A (001)-oriented surface of Rh₄InSe₈ [F4̄3m, #216] (5.3 Å film) was studied in BEEF-vdW (remark: doubtful: it includes the strain energy of another functional's geometry), where its surface energy equals 0.39 J/m². A (100)-oriented surface of Ca₂CdBi₂ [Cmc2₁, #36] (9.5 Å film) was studied in PET-OMAD-S (machine-learned potential), where its surface energy equals 0.70 J/m².